fluorinated m-HfO2(-111) at a coverage of 18.3 F atoms nm⁻², surface Hf atom (bonded to 3 O and 4 F, and to O of the adsorbate; 2.1 Å below the adsorbate-free surface's top heavy atom) beside intact adsorbed hexafluoroacetylacetone (enol), coverage 0.76 per nm² by r2SCAN on r2SCAN+rVV10 geometries (remark: the surface is metastable, as it has a lower form; a bond of the surface opens) -> Bader charge of Hf (ground state) 2.74 e, Bader charge of Hf (with the core hole, counting its charge) 2.91 e
bond cleavage in adsorbed CH3C yielding CH2C* + H* on the Mo/Si termination of tetragonal MoSi2(110) by harmonic transition-state theory on r2SCAN+rVV10//rev-vdW-DF2 (remark: the same calculation in rev-vdW-DF2 missed its lab check on barriers) -> log10 of the forward rate constant in s⁻¹ (200 °C) 7.4, log10 of the forward rate constant in s⁻¹ (300 °C) 8.2, log10 of the forward rate constant in s⁻¹ (400 °C) 8.8, log10 of the backward rate constant in s⁻¹ (300 °C, per site at unit coverages) 11.1
amorphous In-Ga-Zn-O (In:Ga:Zn = 1:3:6), Zn atom (bonded to 4 O; 3.80 Å from the defect) at interstitial H (charge +1; as a hydroxyl; nearest metals Zn at 2.4 Å, Ga at 2.5 Å, Zn at 2.6 Å, Zn at 2.8 Å and Zn at 2.9 Å) by HSE06 on r2SCAN geometries (remark: such values missed their lab check; a learned potential made the glass) -> quadrupole coupling C_Q of ⁶⁷Zn -16.1 MHz
single Nb atom on unsupported 1H-phase WSe2 monolayer with one W atom removed by HSE06+rVV10 on r2SCAN+rVV10 geometries (remark: the same calculation in r2SCAN+rVV10 missed its lab check) -> binding energy (at its deepest site, against the free atom, positive if bound) 13.90 eV, energy relative to the free atom (at the transition state for passing through) -5.61 eV, energy relative to an adatom on the pristine sheet (at its deepest site) -12.14 eV, energy relative to an adatom on the pristine sheet (at the transition state for passing through) -3.84 eV
atomic zinc adsorbed as a layer on Rh(111), 1.01 nm² cell by rev-vdW-DF2 (remark: not checked against measurements) -> mean adsorption energy per adsorbate (negative if bound) (1.0 per nm²) -1.69 eV, mean adsorption energy per adsorbate (negative if bound) (15.9 per nm²) -1.94 eV, mean adsorption energy per adsorbate (negative if bound) (18.9 per nm²) -1.62 eV
amorphous In-Ga-Zn-O (In:Ga:Zn = 5:1:3), In atom (bonded to 5 O; 3.76 Å from the defect) at an O vacancy (charge +2; the missing O was bonded to 3 In and 1 Zn; nearest metals In at 2.3 Å, In at 2.7 Å, Zn at 2.7 Å, In at 2.8 Å and In at 3.4 Å) by r²SCAN (remark: not checked against measurements; a learned potential made the glass; includes a lasting rearrangement of the glass; without the cell's charged background, about 0.2 eV higher per unit of positive charge; with the core hole its sign may differ) -> initial-state In 1s binding-energy shift (relative to its element's mean in the defect-free film) 0.19 eV, initial-state In 1s binding-energy shift (relative to the same atom without the defect) -0.22 eV
zinc-blende gallium monoarsenide (F-43m, No. 216), Ar_i, with the pure elements as reservoirs by rev-vdW-DF2 with HSE06 band edges (remark: a lower state may be missing; not checked against measurements) -> formation energy with Fermi level in mid gap 4.43 eV, most stable charge with Fermi level in mid gap 0.00 e
an isolated pair of neutral He and Se atoms, lowest electronic state found, classical scattering by the repulsive part of the potential, by centre-of-mass energy by scalar-relativistic PBE0 (remark: not checked against measurements) -> momentum-transfer cross section (at 100 eV) 1.37 Å², momentum-transfer cross section (at 300 eV) 0.677 Å², momentum-transfer cross section (at 1000 eV) 0.253 Å², momentum-transfer cross section (at 3000 eV) 0.0912 Å²
Ir(CH2CHCH)(CO)3* on Ir(211) by r2SCAN+rVV10//rev-vdW-DF2 (remark: the same calculation in rev-vdW-DF2 missed its lab check; some starts fell apart, so it may be short-lived) -> formation energy (against Ir(s), CH4(g), H2O(g) and H2(g)) 6.05 eV
the aqueous equilibrium [Zn(H2O)6]²⁺ + CH4N2O ⇌ [Zn(CH4N2O)(H2O)5]²⁺ + H2O, ligand, in any protonation state: urea by DLPNO-CCSD(T)/CBS//B3LYP-D4 plus ωB97M-V/SMD solvation with no outer waters (remark: the same calculation in ωB97M-V/SMD missed its lab check; the method's mean absolute error on like measurements is 9.5 log units) -> log10 of the binding constant at 25 °C 0.1
CH2C(CH)CH2 on the Ru/Si-terminated CsCl-type RuSi(110) surface by rev-vdW-DF2 (remark: this method missed its lab check) -> formation energy (against CH4(g) and H2(g)) 4.25 eV
vacancy of Sn beside a vacancy of S in free-standing monolayer 1T-SnS2 by HSE (remark: one charge is never the lowest in HSE06 (negative U); an unsure charge correction; a charge is only barely stable; such values missed their lab check) -> transition level above valence band (-1/-2) 2.29 eV, transition level below conduction band (-1/-2) 0.23 eV, transition level relative to the vacuum level (-1/-2) -5.15 eV
heavily doped Si (Fd-3m) with B substituting for 1.85% of the host atoms (9.2×10²⁰ cm⁻³), periodic array of neutral dopants, at the undoped r2SCAN lattice, no spin-orbit coupling by LAK on r2SCAN geometries (remark: the same calculation in HSE06 missed its lab check) -> optical effective mass (undoped host with as many holes in rigid bands) 0.387 m_e, unscreened plasma energy (undoped host with as many holes in rigid bands) 1.81 eV
AlF* on Al-terminated γ-TiAl(110), 1.37 nm² cell by RPBE//rev-vdW-DF2 (remark: not checked against measurements) -> mean adsorption energy per adsorbate (negative if bound) (0.7 per nm²) -1.89 eV, mean adsorption energy per adsorbate (negative if bound) (2.2 per nm²) -1.82 eV, mean adsorption energy per adsorbate (negative if bound) (4.4 per nm²) -1.78 eV, mean adsorption energy per adsorbate (negative if bound) (8.8 per nm²) -1.70 eV, mean adsorption energy per adsorbate (negative if bound) (9.5 per nm²) -1.69 eV
Ca2Rh5B4 (Fmmm, No. 69), r2SCAN structure, axes a < b < c by LAK -> mean Fermi velocity 4.59 ×10⁵ m/s
pristine RuAl (110) facet, N atom (bonded to 2 Ru and Al of the surface) of adsorbed atomic N, coverage 1.00 per nm² by RPBE ΔSCF on r2SCAN+rVV10 geometries (remark: not checked against measurements) -> core-level N 1s binding-energy shift (relative to N bonded to 3 H in gaseous NH3, after adding the adsorbate-free surface's work function) -3.96 eV
CH2-bridged OSG (SiCOH) with CH2 at 25% of the bridging sites (modeled as Si32C16O48H32), reaction Si-C + HF → Si-F + H-C of one molecule with one Si-C bond, at one 1.85 Å bond picked as typical, with the attacked Si bonded to 2 O and 2 C, and the leaving C to 2 H and 2 Si at angles of 105°, 109° and 118° to the bond, at the transition state by r2SCAN+rVV10 (remark: the glass is a bond-switching model) -> imaginary wavenumber with the rest of the glass held still 562 cm-1, distance from the attacked Si to the leaving C 2.10 Å, distance from the attacked Si to the molecule's F 1.95 Å, distance from the molecule's F to the transferred H 1.30 Å, distance from the leaving C to the transferred H 1.25 Å
silylation channel of the gas-phase B(CH3)3 + Si2H6 reaction leading to CH3B(CH3)SiH3 + SiH3CH3 by ωB97X-D3(BJ) -> B-Si distance (new bond in the first product) 2.03 Å, B-Si Mayer bond order (new bond in the first product) 0.97, Hirshfeld charge on the B in the first product 0.11 e, Si-C distance (new bond in the second product) 1.87 Å, Si-C Mayer bond order (new bond in the second product) 1.10, Hirshfeld charge on the Si in the second product 0.31 e
β-carborundum, Nb_C, charge +3, Nb relaxed off the site, like an interstitial beside a vacancy, no free-carrier scattering by HSE06 (partly with r2SCAN force constants) + T-matrix and Boltzmann transport (remark: the same calculation in r2SCAN missed its lab check on dopants that give free carriers; the defect's scattering is probably a little low; may not be converged in the phonon mesh) -> lattice thermal conductivity at 300 K (1e17 defects/cm³) 536 W/(m K), lattice thermal conductivity at 300 K (1e18 defects/cm³) 496 W/(m K), lattice thermal conductivity at 300 K (1e19 defects/cm³) 347 W/(m K), lattice thermal conductivity at 300 K (1e20 defects/cm³) 158 W/(m K)
polar Pca2₁ phase of Hf0.5Zr0.5O2 with 6.25 cat.% Ba and compensating vacancies on 3.12% of O sites, (111) film at -2% biaxial strain, one quasi-random Hf15Zr15Ba2O62 cell by r2SCAN+rVV10 -> effective coordination number of O 3.2, mean bond length of O 2.119 Å
wurtzite AlN with Mg on 16.7% of the cation sites and V on 8.33% of the cation sites, stress-free, one quasi-random Al36Mg8V4N48 cell by DFT-LDA -> longitudinal sound speed along c at open circuit 9.72 km/s
crystalline SrF2 (Fm-3m), etch reaction SrF2(s) + 2 H(Me2amd)(g) → Sr(Me2amd)2(g) + 2 HF(g) (Me2amd = N,N'-dimethylacetamidinate) by r2SCAN+rVV10 -> overall reaction energy per atom removed 5.48 eV
bare Mo(110), HfCl4 adsorbed on a full inhibitor layer of aniline (bound by aniline → C6H6N* + ½ H2; 2.6 per nm²), 1.54 nm² cell by rev-vdW-DF2//r2SCAN+rVV10 (remark: not checked against measurements) -> molecular adsorption energy (negative if bound) -0.53 eV
the gas-phase dissociation Ru(PhEt)(cod)⁺ → Ru(PhEt)⁺ + cod, PhEt: ethylbenzene, cod: 1,5-cyclooctadiene by ωB97M-V//ωB97X-D3(BJ) (remark: not checked against measurements) -> dissociation energy at 0 K 3.57 eV